Calculated properties

1. H transport along the coincidence interface of Ir(111) with TaN(0001) of WC type, Ta-terminated, commensurate 16:13 interface supercell, rotated 13.9°, TaN strained 2.7%/2.7%: RPBE (remark: the same calculation in r2SCAN missed its lab check; an idealized interface) hydrogen interstitial migration energy in the [-101] direction 1.14 eV, hydrogen interstitial migration energy in the [1-21] direction 1.14 eV